Calculated properties

MgZn2F6 [P4_2/mnm, #136]
functional: r²SCAN
ρ: 4.39 g/cm3
energy relative to the most stable decomposition products: 2 meV per atom
atomization energy per atom: 4.11 eV/atom

Hf4Ni2O [Fd-3m, #227]
functional: r²SCAN
ρ: 12.88 g/cm3
energy relative to the most stable decomposition products: 11 meV per atom
atomization energy per atom: 6.47 eV/atom
density of states at the Fermi level: 0.63 per eV per atom

Ge2BrF3 [P212121]
functional: r2SCAN+rVV10
ρ: 4.00 g/cm3
energy relative to the most stable decomposition products: 33 meV per atom
atomization energy per atom: 3.82 eV/atom

SrCO3 (strontium carbonate) [R3m, #160]
functional: r2SCAN+rVV10
ρ: 3.93 g/cm3
atomization energy per atom: 6.12 eV/atom
expt.: SrCO3 (strontianite, Pnma): density = 3.785 g/cm³ (299 K, X-ray cell volume)

Ta2Mo11As4 [C2/m, #12]
functional: r²SCAN
ρ: 10.14 g/cm3
energy relative to the most stable decomposition products: 117 meV per atom
atomization energy per atom: 5.36 eV/atom
density of states at the Fermi level: 0.54 per eV per atom

Co2SiP [P2_1/c, #14]
functional: r²SCAN
ρ: 6.49 g/cm3
energy relative to the most stable decomposition products: 18 meV per atom
atomization energy per atom: 4.87 eV/atom
density of states at the Fermi level: 0.14 per eV per atom

ZnInSnN3 [Cc]
functional: r2SCAN+rVV10
ρ: 6.72 g/cm3
energy relative to the most stable decomposition products: 13 meV per atom
atomization energy per atom: 3.84 eV/atom

Cs2Ta2Te3Se3 [P3m1, #156]
functional: r2SCAN+rVV10
ρ: 6.18 g/cm3
energy relative to the most stable decomposition products: 35 meV per atom
atomization energy per atom: 4.32 eV/atom
density of states at the Fermi level: 0.24 per eV per atom

CuIn2AsS2 [I-4m2, #119]
functional: r²SCAN
ρ: 5.08 g/cm3
energy relative to the most stable decomposition products: 34 meV per atom
atomization energy per atom: 3.43 eV/atom

Hf8C3N4 [C2/m, #12]
functional: r²SCAN
ρ: 13.22 g/cm3
energy relative to the most stable decomposition products: 23 meV per atom
atomization energy per atom: 7.75 eV/atom
density of states at the Fermi level: 0.18 per eV per atom

MgAl2O4 (magnesium aluminum oxide) [Imma, #74]
functional: r2SCAN+U
ρ: 3.64 g/cm3
expt.: MgAl2O4 (spinel, Fd-3m): density = 3.58 g/cm³

SnGe2O6 [P42/mnm]
functional: r2SCAN+U
ρ: 6.51 g/cm3

scheelite-type CaMoO4 [I41/a]
functional: r2SCAN+rVV10
ρ: 4.34 g/cm3
energy relative to the most stable decomposition products: -207 meV per atom
atomization energy per atom: 6.06 eV/atom
expt.: density = 4255 kg/m³ (tetragonal 4/m, single crystal)

CsHf4N5 [P6_3/mmc, #194]
functional: r2SCAN+rVV10
ρ: 11.07 g/cm3
atomization energy per atom: 6.78 eV/atom
density of states at the Fermi level: 0.15 per eV per atom

Cs6W2O9 [Fm-3m, #225]
functional: r²SCAN
ρ: 4.75 g/cm3
energy relative to the most stable decomposition products: 48 meV per atom
atomization energy per atom: 4.84 eV/atom

HgMn6O13 [P-1, #2]
functional: r2SCAN+U
ρ: 5.15 g/cm3
energy relative to the most stable decomposition products: 62 meV per atom
density of states at the Fermi level: 0.03 per eV per atom

Ti3CO [C2/c]
functional: r²SCAN
ρ: 4.89 g/cm3
energy relative to the most stable decomposition products: 70 meV per atom
atomization energy per atom: 6.47 eV/atom
density of states at the Fermi level: 0.59 per eV per atom

TaMo35N19 [Cm]
functional: r²SCAN
ρ: 9.68 g/cm3
energy relative to the most stable decomposition products: 24 meV per atom
atomization energy per atom: 5.76 eV/atom
density of states at the Fermi level: 0.44 per eV per atom

Th2RhP [Cmcm, #63]
functional: r²SCAN
ρ: 10.17 g/cm3
energy relative to the most stable decomposition products: 80 meV per atom
atomization energy per atom: 6.47 eV/atom
density of states at the Fermi level: 0.67 per eV per atom

BaLaPd2 [P2_1/m, #11]
functional: r²SCAN
ρ: 7.20 g/cm3
energy relative to the most stable decomposition products: -3 meV per atom
atomization energy per atom: 4.26 eV/atom
density of states at the Fermi level: 0.63 per eV per atom

CdSiTe3 [R-3, #148]
functional: r2SCAN+rVV10
ρ: 5.72 g/cm3
energy relative to the most stable decomposition products: 92 meV per atom
atomization energy per atom: 2.88 eV/atom
density of states at the Fermi level: 0.73 per eV per atom

scheelite lutetium orthoniobate [I4_1/a, #88]
functional: r²SCAN
ρ: 7.73 g/cm3
atomization energy per atom: 7.11 eV/atom

CsLi17Nb18O36 [P-3]
functional: GGA-PBEsol
ρ: 5.70 g/cm3
energy relative to the most stable decomposition products: 21 meV per atom

Y4Zr3O12 [P-1, #2]
functional: r²SCAN
ρ: 5.41 g/cm3
energy relative to the most stable decomposition products: -13 meV per atom
atomization energy per atom: 7.40 eV/atom

Pt2Ga2Al [P-3m1, #164]
functional: r2SCAN+rVV10
ρ: 11.54 g/cm3
energy relative to the most stable decomposition products: 33 meV per atom
atomization energy per atom: 5.19 eV/atom
density of states at the Fermi level: 0.18 per eV per atom

TaReO6 [P1, #1]
functional: r²SCAN
ρ: 7.09 g/cm3
atomization energy per atom: 6.33 eV/atom

NiSi [Cmcm]
functional: r²SCAN
ρ: 5.92 g/cm3
energy relative to the most stable decomposition products: 184 meV per atom
atomization energy per atom: 4.95 eV/atom
density of states at the Fermi level: 0.35 per eV per atom
expt.: NiSi (orthorhombic, Pnma): density = 5.97 g/cm³ (calculated from X-ray lattice constants)

Ta5Pt2 [I4/mmm, #139]
functional: r²SCAN
ρ: 17.77 g/cm3
atomization energy per atom: 7.70 eV/atom
density of states at the Fermi level: 0.835 per eV per atom

KBa2Bi5O12 [P1]
functional: r²SCAN
ρ: 7.83 g/cm3
energy relative to the most stable decomposition products: 31 meV per atom
atomization energy per atom: 4.14 eV/atom

Cs2Ba2Mn3TeO12 [P-3m1]
functional: r2SCAN+U
ρ: 5.44 g/cm3
energy relative to the most stable decomposition products: 70 meV per atom

AgNiAlBr6 [R3]
functional: r²SCAN
ρ: 4.63 g/cm3
energy relative to the most stable decomposition products: 44 meV per atom
atomization energy per atom: 3.00 eV/atom

high-pressure clinoenstatite (MgSiO3) [C2/c]
functional: r²SCAN
ρ: 3.30 g/cm3
energy relative to the most stable decomposition products: 9 meV per atom
atomization energy per atom: 6.04 eV/atom
expt.: MgSiO3 (enstatite, Pbca): density = 3.209 g/cm³ (298 K, specific gravity)